Li5In4 intermetallic, (0001) slab, t_film ≈ 9 Å, surface ∥ parent {111}_cubic, outermost Li → Na; DFT (LDA) (remark: doubtful); average DOS within approximately ±0.2 eV of the Fermi level 0.368 states/eV per atom
LiAg intermetallic (I41/amd, tetragonal); SCAN; average DOS within approximately ±0.2 eV of the Fermi level 0.311 states/eV per atom; mean Fermi velocity ⟨v_F⟩ 9.047 10⁵ m/s
titanium tungsten nitride TiWN2 (P-6m2, hexagonal), (11-20) facet, d_slab = 5.7 Å; DFT-PBEsol; average DOS within approximately ±0.2 eV of the Fermi level 0.763 states/eV per atom
CrB-type ScSi (Cmcm), (001) surface, 9.1 Å film; DFT-PBE; average DOS within approximately ±0.2 eV of the Fermi level 0.525 states/eV per atom
As (Cmce), sheet, 3 layers; DFT (r2SCAN); average DOS within approximately ±0.2 eV of the Fermi level 0.042 states/eV per atom
aluminum niobium nitride AlNbN2 (R-3m, rhombohedral), (11-20) facet, d_slab = 7.2 Å; DFT-PBEsol; average DOS within approximately ±0.2 eV of the Fermi level 0.381 states/eV per atom
gold thallium selenide AuTlSe2 (I-4m2, tetragonal), (100) facet, d_slab = 3.7 Å; DFT (r2SCAN); average DOS within approximately ±0.2 eV of the Fermi level 1.037 states/eV per atom
MoP2 (molybdenum diphosphide) (Cmc21, orthorhombic), (010) facet, d_slab = 22.3 Å; vdW-DF2; average DOS within approximately ±0.2 eV of the Fermi level 0.222 states/eV per atom
In2Bi intermetallic (P63/mmc, hexagonal), (11-20) facet, d_slab = 5.4 Å; PW91; average DOS within approximately ±0.2 eV of the Fermi level 0.369 states/eV per atom
TiGeSi, (001) slab, ≈9-Å-thick layer with the outermost Ge substituted by V, indices in the ordered crystal's lattice basis; vdW-DF-cx; average DOS within approximately ±0.2 eV of the Fermi level 0.933 states/eV per atom
YCu intermetallic, (110) slab, approximately 7 Å thick; DFT (LDA); average DOS within approximately ±0.2 eV of the Fermi level 0.920 states/eV per atom
gamma-TiCu(001) (P4/nmm, tetragonal), d_slab = 17.8 Å; DFT-PBEsol; average DOS within approximately ±0.2 eV of the Fermi level 0.969 states/eV per atom
MoOs intermetallic (P-6m2, hexagonal); DFT-PBEsol; average DOS within approximately ±0.2 eV of the Fermi level 0.829 states/eV per atom; mean Fermi velocity ⟨v_F⟩ 4.961 10⁵ m/s
CoCu3 intermetallic (P4/mmm, tetragonal), (110) facet, d_slab = 7.0 Å; DFT-PBEsol; average DOS within approximately ±0.2 eV of the Fermi level 0.713 states/eV per atom; spin polarization near E_F -61.53 %; maximum site-projected spin moment 1.780 μB
Li2Ga intermetallic, (010) slab, thickness of about 9 Å, with substitution of the outermost Li by Zn; DFT-PBE; average DOS within approximately ±0.2 eV of the Fermi level 0.425 states/eV per atom
LaIn3 intermetallic (Pm-3m, cubic), (111) facet, d_slab = 5.4 Å; DFT-PBEsol; average DOS within approximately ±0.2 eV of the Fermi level 0.528 states/eV per atom
L12 LaPd3 (Pm-3m, cubic); DFT-PBEsol (remark: doubtful); average DOS within approximately ±0.2 eV of the Fermi level 0.243 states/eV per atom
TiTaSi4 (Amm2); DFT-PBEsol; average DOS within approximately ±0.2 eV of the Fermi level 0.434 states/eV per atom
corundum-type titanium sesquioxide(0001), d_slab = 9.3 Å; DFT-PBEsol; average DOS within approximately ±0.2 eV of the Fermi level 1.006 states/eV per atom
MgAu2Al intermetallic (P63/mmc, hexagonal), (10-10) facet, d_slab = 11.5 Å; PBE+D3; average DOS within approximately ±0.2 eV of the Fermi level 0.347 states/eV per atom
PtNiGeSi(100) (Pmn21, orthorhombic), d_slab = 3.6 Å; WC; average DOS within approximately ±0.2 eV of the Fermi level 0.636 states/eV per atom
magnesium manganese nitride MgMnN2 (I-42d, tetragonal), (110) facet, d_slab = 9.6 Å; DFT-PBEsol (remark: doubtful); average DOS within approximately ±0.2 eV of the Fermi level 0.659 states/eV per atom
TiVSe2Te2 (Pm, monoclinic); DFT (LDA); average DOS within approximately ±0.2 eV of the Fermi level 0.682 states/eV per atom; spin polarization near E_F 30.56 %; maximum site-projected spin moment 0.796 μB
Pt2Si (I4/mmm), (100) surface, 3.9 Å film; DFT-PBEsol (remark: doubtful); average DOS within approximately ±0.2 eV of the Fermi level 0.424 states/eV per atom
PtPd2 intermetallic (I4/mmm, tetragonal), (001) facet, d_slab = 17.8 Å; WC; average DOS within approximately ±0.2 eV of the Fermi level 2.136 states/eV per atom
AgCuAl2 (R3m), (11-20) surface, 5.8 Å film; DFT-PBE; average DOS within approximately ±0.2 eV of the Fermi level 0.385 states/eV per atom
MnP-type chromium monophosphide; DFT-PBE; average DOS within approximately ±0.2 eV of the Fermi level 0.874 states/eV per atom
cobalt nickel silicide CoNiSi2, (010) slab, ~12 Å thick, indexed on the ordered crystal's axes; PW91; average DOS within approximately ±0.2 eV of the Fermi level 0.476 states/eV per atom
RhGe (rhodium monogermanide), (001) slab, thickness of about 10 Å, with substitution of the outermost Ge by Sb; rSCAN; average DOS within approximately ±0.2 eV of the Fermi level 0.481 states/eV per atom
LiAl (lithium aluminide), (110) slab, thickness of about 11 Å, with substitution of the outermost Li by Zn; DFT-PBEsol (remark: doubtful); average DOS within approximately ±0.2 eV of the Fermi level 0.351 states/eV per atom
TiSi (titanium monosilicide) (Cmmm, orthorhombic), (010) facet, d_slab = 8.4 Å; DFT (r2SCAN); average DOS within approximately ±0.2 eV of the Fermi level 0.756 states/eV per atom
PtCuAl4 (R-3m); AM05; average DOS within approximately ±0.2 eV of the Fermi level 0.345 states/eV per atom